DFT results

Calculations on CdCN2 (R-3m) with r2SCAN (remark: doubtful: two programs disagree under PBEsol) yield a basal-plane (⊥ c) lattice thermal conductivity at T = 300 K of 6.425 W m-1 K-1.